Q: What does PET-OMat-S+D3(BJ) (machine-learned potential) give for the (100) surface of CsAuSe3 [C2/c] (9.1 Å film)?
A: The surface energy per unit area is 0.32 J m⁻².

Task: estimate the r2SCAN+SOC result for a (0 0 1) slab of AgBaMg [Pnma, No. 62] (film thickness 13.5 Å) (remark: doubtful: it includes the strain energy of another functional's geometry).
Answer: surface energy per unit area 0.55 J m⁻²

Task: estimate the HSE06 result for a (1 0 0) slab of CrB-type BV (film thickness 6.0 Å) (remark: doubtful: it includes the strain energy of another functional's geometry).
Answer: surface energy per unit area 4.81 J m⁻²

Q: What does HSE06 give for a (1 1 1) slab of In₂NSc₆ [Fm3̄m, No. 225] (film thickness 10.3 Å) (remark: doubtful: it includes the strain energy of another functional's geometry)?
A: The surface energy per unit area is 1.22 J m⁻².

Task: estimate the PET-OMat-S (machine-learned potential) result for a (0 0 1) slab of As₂Ni₄Yb [P4₂/mnm, No. 136] (film thickness 7.4 Å).
Answer: surface energy per unit area 1.51 J m⁻²

Task: estimate the HSE06 result for a (101̄0) slab of SeTe₂Zn₃ [P6₃mc, No. 186] (film thickness 7.2 Å).
Answer: surface energy per unit area 0.23 J m⁻²

Task: estimate the PET-MAD-S 1.6 (machine-learned potential) result for a (1 0 1) slab of Au₂InMg₃ [P4/mmm, No. 123] (film thickness 9.4 Å).
Answer: surface energy per unit area 0.98 J m⁻²

Q: What does PET-OMat-S (machine-learned potential) give for a (1 1 0) slab of Co₄Ga₃Ge [P4/mmm, No. 123] (film thickness 8.0 Å)?
A: The surface energy per unit area is 1.08 J m⁻².

Task: estimate the PBEsol result for a (1 0 0) slab of LuPb₂ [I4/mmm, No. 139] (film thickness 5.8 Å).
Answer: surface energy per unit area 0.82 J m⁻²

Task: estimate the r2SCAN+SOC result for a (101̄0) slab of LaNi₂ScSn₂ [P3̄m1, No. 164] (film thickness 11.5 Å) (remark: doubtful: it includes the strain energy of another functional's geometry).
Answer: surface energy per unit area 1.65 J m⁻²

Q: What does r²SCAN give for the (100) surface of AgZnGa [I4mm] (12.1 Å film)?
A: The surface energy per unit area is 0.79 J m⁻².

Task: estimate the LDA result for a (1 0 1) slab of Hg₂S₄Si [I4̄2m, No. 121] (film thickness 10.1 Å) (remark: doubtful: it includes the strain energy of another functional's geometry).
Answer: surface energy per unit area 0.29 J m⁻²

Q: What does r²SCAN give for a (0 1 0) slab of Ge₄La₃Pt₂ [C2/m, No. 12] (film thickness 8.7 Å)?
A: The surface energy per unit area is 1.21 J m⁻².

Q: What does HSE06 give for a (0 0 1) slab of Ge₂MoSi₄Ta₂ [C2, No. 5] (film thickness 6.6 Å) (remark: doubtful: it includes the strain energy of another functional's geometry)?
A: The surface energy per unit area is 2.23 J m⁻².

Task: estimate the r²SCAN result for the (100) surface of Ta4Ga2C [Pbam] (3.6 Å film).
Answer: surface energy per unit area 2.51 J m⁻²

Task: estimate the PET-OMat-S (machine-learned potential) result for a (101̄0) slab of Cu₂GaRhSc₄ [R3̄m, No. 166] (film thickness 6.6 Å).
Answer: surface energy per unit area 1.39 J m⁻²

Task: estimate the LDA result for the (111) surface of USn3 [Pm-3m] (5.2 Å film) (remark: not the ground state; doubtful: it includes the strain energy of another functional's geometry).
Answer: surface energy per unit area 1.10 J m⁻²

Task: estimate the PBEsol result for a (101̄0) slab of BiLa₃Se₂ [P3̄m1, No. 164] (film thickness 3.8 Å).
Answer: surface energy per unit area 1.01 J m⁻²

Task: estimate the HSE06 result for the (100) surface of Pd4AuIn [C2/m] (8.4 Å film) (remark: doubtful: it includes the strain energy of another functional's geometry).
Answer: surface energy per unit area 1.39 J m⁻²

Task: estimate the PBEsol result for the (010) surface of VMo3 [Immm] (10.9 Å film).
Answer: surface energy per unit area 3.16 J m⁻²

Task: estimate the PBEsol result for a (112̄0) slab of BaGaPd₂ [R3̄m, No. 166] (film thickness 8.8 Å).
Answer: surface energy per unit area 0.94 J m⁻²

Q: What does PET-MAD-S 1.6 (machine-learned potential) give for the (11-20) surface of TiTa2Ru4Al [R-3m] (4.3 Å film)?
A: The surface energy per unit area is 2.50 J m⁻².

Task: estimate the HSE06 result for a (112̄0) slab of CSbTi₂ [P6₃/mmc, No. 194] (film thickness 8.0 Å) (remark: doubtful: it includes the strain energy of another functional's geometry).
Answer: surface energy per unit area 1.72 J m⁻²

Q: What does SevenNet-l3i5 (machine-learned potential) give for the (100) surface of Mg3Rh2Zn4 [C2/m] (8.3 Å film)?
A: The surface energy per unit area is 1.14 J m⁻².